Calculated properties

RPBE on r2SCAN geometries run on α-Al2O3(0001) slab with O exchanged for 2 Cl at a density of 2.9 per nm², starting from the clean surface, recoil ejection of AlCl from the surface, kick along the outward normal to the group fragment of 1 Al and 1 Cl as a whole with ligands that it shared with its neighbours, which has 3 Al-O and 1 Cl-Al bonds to the surface and whose Al lies 2.31 Å below the highest atom, 1.37 nm² cell at 0 K (remark: not checked against measurements) finished: frozen-atom removal energy (to take neutral fragment of 1 Al and 1 Cl far away with every atom frozen) = 10.28 eV
CCSD(T)//ωB97X-D3(BJ) run on gaseous TeMe(NiPr2), name: (diisopropylamido)(methyl)tellurium (remark: not checked against measurements; the ion is at best metastable) finished: adiabatic ionization potential = 6.93 eV
HSE06 ΔSCF on r2SCAN+rVV10 geometries run on hydroxylated wurtzite ZnO(0001) (5.6 bridging OH/nm²), C atom (in C2H5OZn; bonded to 2 H, O and C) of the adsorbed product of the step O-ZnEt* + H2O2 → O-Zn(OEt)* + H2O (earlier: ZnEt2 binds at O-H and loses Et as C2H6), θ = 0.92 nm⁻² (remark: not checked against measurements; the slab has an unscreened polarization field; the product may have lower forms) finished: C 1s binding energy shift vs. C bonded to 3 H and C in gas-phase DEZ = -1.01 eV
r2SCAN meta-GGA run on CuAu-I ordered In0.5Ga0.5As, defect pair of carbon replacing arsenic and carbon replacing arsenic, In and Ga in alternate (001) planes (the real alloy is mostly random), charge +2, C1 symmetry, local vibrational mode: the 2nd highest of 4 found about its light atoms finished: Δω_harm (¹²C→¹³C at both defect C atoms) = -14.4 cm-1
r2SCAN on r2SCAN+rVV10 geometries run on Wulff-shaped particle of α-PbO2-type (Pbcn) TiO2, with H2O at Δμ = -1.0 eV (relative to the free molecule, 0 K), neglecting all but bulk and surface energies (remark: the same calculation in r2SCAN+rVV10 missed its lab check; probably wrong, as the bulk phases come out in the wrong order) finished: equivalent sphere diameter above which it is more stable than the rutile (P42/mnm) phase (at that phase's density) = 12 nm
HSE06 ΔSCF on r2SCAN+rVV10 geometries run on pristine (001) facet of m-HfO2, surface Hf atom (bonded to 4 O, and to 2 O of the adsorbate; 0.8 Å below the adsorbate-free surface's top heavy atom) beside intact adsorbed CoCp(CO)2, θ = 0.95 nm⁻² (remark: its lab check passed, but had no case like this; the surface is metastable, as it has a lower form; a bond of the surface opens; less sure, as electrons probably drifted into a level that the hole pulls down; less sure for a transition metal in a compound) finished: Hf 4f7/2 binding energy shift relative to the substrate peak = -0.07 eV
spin-polarized r2SCAN+rVV10 on geometries relaxed without spin run on a shorted capacitor of wurtzite GaN (0001) between NbO2-ended SrNbO3(001) electrodes, 8 cation planes thick, cubic perovskite SrNbO3 strained to fit the film, single domain (remark: the same calculation in HSE06 missed its lab check; an interface reacted; sensitive to the k-mesh; in GaN, electron barriers came out too high and hole barriers too low) finished: electron injection barrier at the electrode from which the polarization points away = 0.68 eV, electron barrier height for polarization directed toward the interface = 0.89 eV, Φp (P pointing away from the interface) = 1.64 eV, p-type Schottky barrier with polarisation pointing towards the interface = 1.43 eV
r2SCAN+rVV10 run on Pb adatom on a free-standing 1T-TiS2 monolayer with a nearest-neighbour S divacancy across the layer, one vacancy in the top and one in the bottom face, at the saddle point for penetration through the sheet finished: magnitude of z relative to the sheet midplane = 0.81 Å, Pb Bader charge = 0.45 e, shortest Pb-S distance = 2.77 Å, shortest Pb-Ti distance = 2.85 Å, deformation energy of the sheet = 1.86 eV
r2SCAN meta-GGA run on Ni2Al3 [P-3m1], P trapped at a vacancy of Al, most favorable of the nonequivalent Al sites, P surrounded by 5 Ni and 6 Al atoms (remark: rough, from a coarse k-mesh) finished: trace of the relaxation volume tensor = -4.0 Å3
r2SCAN on HSE06 geometries run on aluminium nitride, vanadium replacing aluminum, charge 0, spin 1, about C3v symmetry, nucleus: N with 3 Al at 1.88 Å and 1 V at 2.01 Å, 2.01 Å from the atom with the most spin finished: ¹⁴N quadrupole coupling constant e²qQ/h = 0.06 MHz, net unpaired spin inside the atomic Voronoi polyhedron = 0.030 electrons
rev-vdW-DF2 run on solid Al2(C6H14NO)2(tBu)4 (C6H14NO has SMILES CC(C)(C)NCC[O-]), molecular solid, P21/c, 2 f.u. per primitive cell, assumed isostructural with the gallium analogue finished: ⟨Al–O⟩ = 1.877 Å, ⟨Al–C⟩ = 2.022 Å, shortest intermolecular H···H distance = 2.14 Å, min. intermol. C-H dist. = 2.83 Å, shortest intermolecular C···C distance = 3.55 Å
RPBE//r2SCAN+rVV10 run on (2×1)-reconstructed Ge(100) surface with each dimer atom capped by a single H, etch step (*Ge)2(*GeH)Ge(OCH3) + H2O(g) → (*Ge)2Ge(OCH3)(OH) + *GeH2 (H2O breaking the Ge-Ge dimer bond), simulation box with 1.28 nm² in-plane area (remark: not checked against measurements) finished: pre-reaction adsorption energy (negative = favorable) = -0.07 eV, reaction energy ΔEr (product relative to isolated reactants) = 0.43 eV
RPBE//rev-vdW-DF2 run on the reaction Mo((CH3)3CN)2(N(CH3)2)2* → Mo(CH3C(CH2)(CH3)N)((CH3)3CN)(N(CH3)2)2* + H* on Si-terminated tetragonal MoSi2(112) precovered with 4.8 H per nm², 1.65 nm² cell (remark: the reactant is unbound in this method, so this means little) finished: forward activation barrier from the adsorbed reactant = 1.93 eV
LAK on r2SCAN geometries run on amorphous In-Zn oxide (In:Zn = 5:1), In atom (bonded to 5 O; 3.44 Å from the defect) at an O vacancy (charge +2; the missing O was bonded to 3 In; nearest metals In at 2.5 Å, In at 2.6 Å, In at 2.6 Å, In at 3.4 Å and In at 3.4 Å) (remark: such values missed their lab check, which had only other elements; a learned potential made the glass) finished: ¹¹⁵In NQCC (C_Q) = -287 MHz
binary-encounter-Bethe (BEB) theory on Hartree-Fock orbitals with an ωB97M-V threshold run on gaseous SnCl2(NHMe2), name: dichloro(dimethylamine)tin (remark: this method missed its lab check) finished: maximum total EI cross section = 17.9 Å²
r2SCAN meta-GGA run on non-crystalline In-Ga oxide of metal composition In:Ga = 1:5, Ga atom (bonded to 4 O; 3.92 Å from the defect) at an O vacancy with one H 2.9 Å away (charge -1; as H on metal; the missing O was bonded to 4 Ga; the metals nearest to the vacant site are Ga at 1.4 Å, Ga at 1.5 Å, Ga at 2.4 Å, Ga at 3.5 Å and Ga at 3.8 Å) (remark: not checked against measurements; a learned potential made the glass; metals trap two of the electrons, and in HSE06 such forms are almost never as stable as charge +1; without the cell's charged background, about 0.2 eV higher per unit of positive charge; with the core hole its sign may differ) finished: Ga 1s BE shift (initial state only) vs. mean Ga BE of the defect-free film = 0.46 eV, initial-state Ga 1s core-level shift (CLS) from the same atom's binding energy in the pristine structure = -0.01 eV